First-principles data

PBEsol gives the band of the Si-H stretch of SiH bonded to three Si (2 modes per cell) at the reacting site after the step SbH3(g) → SbH2* + H* (at two bonded surface atoms (bare Si and bare Si)) on otherwise hydrogen-covered silicon (110) face (lateral cell size 1.3 nm²) (remark: not checked against measurements; the product may have lower forms) an absolute IR intensity A per cell (E-field perpendicular to the surface) of 12 km/mol. optB88-vdW//rev-vdW-DF2 gives the decomposition of the BN adsorbate to B and N adatoms on silicon-terminated TaSi₂(101̄2) (remark: not checked against measurements; the surface itself rearranges) a reaction energy for separately adsorbed reactants and products of -0.21 eV. r2SCAN+rVV10 predicts that the reaction Hf(NMe2)4 → C8H23HfN4* + H* (by C-H scission; Hf(NMe2)4 = tetrakis(dimethylamido)hafnium) at a full inhibitor layer of 1,3-dimethylimidazol-2-ylidene (bound by IMe → C5H7N2* + ½ H2; 3.4 per nm²), less one molecule per cell, on bare W(110) (1.48 nm² cell) has a transition-state Bader charge of the reacting W atom of 0.18 e, a transition-state Bader charge of the reacting C atom of 0.17 e and a transition-state Bader charge of the reacting H atom of -0.17 e. r2SCAN on r2SCAN+rVV10 geometries predicts that one He atom in ZrO₂ (amorphous) (lowest-energy interstitial site of one cell, centre 2.34 Å from the nearest pristine host atom, shortest contact with the host He···O 2.43 Å) (remark: not checked against measurements; a learned potential made the glass) has a solution energy (relative to the free gas, negative if bound) of 0.27 eV. r2SCAN+rVV10 on rescaled rev-vdW-DF2 geometries gives P in place of one Si atom in the top plane of the Ni/Si-terminated NiSi(010) surface (axes b < a < c) (remark: the same calculation in rev-vdW-DF2 missed its lab check on pure metals; run without spin, though it may be magnetic) a ΔE for host + PH₃(g) → host with P in place of one Si + 3/2 H₂(g) + Si(s) of -0.66 eV and an energy of the impurity at this site relative to the same kind of site 5.0 Å deep (negative means more stable here) of -0.59 eV. LDA gives antipolar orthorhombic (Pbca) Hf0.5Zr0.5O2 with Y on 6.25% of the cation sites, Ti on 3.12% of the cation sites and compensating vacancies on 1.56% of the O sites (stress-free, one quasi-random Zr15Hf14Y2TiO63 cell) (remark: not checked against measurements) a shortest lattice parameter of the pseudocubic cell of 4.993 angstrom, an intermediate pseudo-cubic cell parameter of 5.018 angstrom and a length of the longest pseudocubic cell edge of 5.201 angstrom. RPBE predicts that substitutional Re solute on the Co site at the core of a basal-slip ⟨a⟩ edge dislocation in hexagonal Co (P6₃/mmc) (1/3⟨11-20⟩(0001) slip system, line direction ξ = ⟨1-100⟩, 1 defect per 8.7 Å of line length) has a shortest interatomic distance to Re in the bulk crystal of 2.53 angstrom, a Löwdin partial charge of Re in bulk material of -0.10 e and a Hirshfeld-projected atomic moment of rhenium at a bulk site, away from the dislocation of 0.45 μB. HSE06 gives charge-compensated Al/Ga co-doped polar orthorhombic ZrO₂ (Pca2_1) with Al on 6.25% and Ga on 6.25% of cation sites and vacancies on 3.12% of O sites (zero stress, single Zr₂₈Al₂Ga₂O₆₂ SQS, single domain, axis 1 ∥ long axis, axis 3 ∥ P (fluorite reference)) (remark: not checked against measurements; the polar phase is strongly distorted) a stiffness matrix element C11 of 270 GPa, a stiffness matrix element C22 of 368 GPa, a stiffness matrix element C33 of 365 GPa, a stiffness matrix element C23 of 126 GPa, a stiffness matrix element C13 of 77 GPa and a stiffness matrix element C12 of 108 GPa. r2SCAN+rVV10//rev-vdW-DF2 predicts that the reaction Si2H6* + Cl* → SiH3SiH2* + HCl* on Co/Si-terminated CoSi(100) (remark: the same calculation in rev-vdW-DF2 missed its lab check; the slab's lower magnetic state isn't used) has an activation barrier from reactants adsorbed at infinite separation of 0.90 eV. r2SCAN+rVV10 gives the reaction SiH3(NSi2H6) → SiH2(NSi2H6)* + H* on clean TiN(100) (lateral cell area: 1.16 nm²) (remark: not checked against measurements) a reaction energy from the separated reactants to the adsorbed products of -1.28 eV. r2SCAN gives charge-compensated La/Y co-doped polar orthorhombic HfO₂ (Pca2_1) with La on 6.25% and Y on 6.25% of cation sites and vacancies on 3.12% of O sites (zero external stress, single Hf₂₈La₂Y₂O₆₂ SQS cell, concerted ferroelectric switching by O migration across the cation layers via Pbcm) (remark: not checked against measurements) a polarization switching barrier of 173.5 meV per formula unit, a ΔE between final and initial polarization states, E_final − E_initial, with dopants kept on their original sites of -2.1 meV per formula unit and a c-axis spontaneous polarization, half the polarization change on switching of 71.3 μC/cm2. RPBE//rev-vdW-DF2 predicts that the reaction MoH(Cp)* → MoH* + (Cp)* on Si-terminated hexagonal MoSi2(10-11) (remark: this method puts whole depositions too far uphill) has a reaction energy for separately adsorbed reactants and products of 2.34 eV. r2SCAN-D4//ωB97X-D3(BJ) gives the gas-phase reaction NH3 + Si(CH3)(OSiH3)3 → CH4 + Si(NH2)(OSiH3)3 (second reactant: a molecular model of a methyl; surface modeled: a low-k organosilicate) (remark: not checked against measurements) a ΔH of reaction at 298 K of -64.3 kJ mol⁻¹. r2SCAN+rVV10 gives a surface Ru atom (bonded to O and 9 Ru, and to Br of the adsorbate; 1.1 Å below the adsorbate-free surface's top heavy atom; one of 3 alike) beside adsorbed atomic Br on Ru(0001) surface with a 1/4 ML p(2×2) oxygen adlayer in hcp hollow sites (surface concentration Γ = 0.99 nm⁻²) a Ru-O bond distance of 2.01 angstrom, a shortest Ru–Ru bond of 2.59 angstrom, a d_max(Ru–Ru) of 2.83 angstrom and a Ru(surface)-Br(adsorbate) bond distance of 2.60 angstrom. ωB97M-V//ωB97X-D3(BJ) predicts that the gas-phase dissociation SnCl3(NC4H8)⁻ → SnCl2(NC4H8)⁻ + Cl (ligand: pyrrolidino) (remark: not checked against measurements) has a dissociation energy (T = 0 K) of 2.16 eV. r2SCAN gives Mn on Ga's site in β-Ga2O3 (C2/m) (on the Ga site with 6 O neighbours at a mean 2.00 Å, net spin 3 μB at charge +1 and 4 μB at charge 0) (remark: the host also self-traps holes; such energies were too low in their lab check) a vertical emission energy for radiative capture of a hole by the defect in charge state 0 of 0.72 eV.